DFT results

cubic boron phosphide, La-on-B substitution (La_B), +1 charge state, spin 1/2, La relaxed off-center / PBEsol (remark: rough, as its electronic state depends on the k-points; sensitive to a small gap between the defect's levels) / on-site force constant of La along the softest direction 8.2 eV/Å² / on-site force constant of La along the intermediate principal axis 16.8 eV/Å² / on-site force constant of La along the stiffest direction 21.8 eV/Å²
4H-silicon carbide, La-on-C substitution (La_C), 4H polytype, off-center La_C(h), charge state +2, 1 unpaired electron / r2SCAN / on-site force constant of La along the softest direction 13.8 eV/Å² / on-site force constant of La along the intermediate principal axis 15.7 eV/Å² / on-site force constant of La along the stiffest direction 18.0 eV/Å²